formula	case	functional	Bader charge of the reacting Sb atom at the transition state [e]	Bader charge of the reacting In atom at the transition state [e]	Bader charge of the reacting As atom at the transition state [e]	Bader charge of the reacting H atom at the transition state [e]
clean InSb (110)	reaction AsH3(g) → AsH2* + H* (dissociative adsorption; AsH2 goes to the In atom and H to the Sb atom) at two bonded surface atoms (bare In and bare Sb), surface cell area 1.80 nm²	r2SCAN+rVV10	-0.29	0.58	0.33	-0.20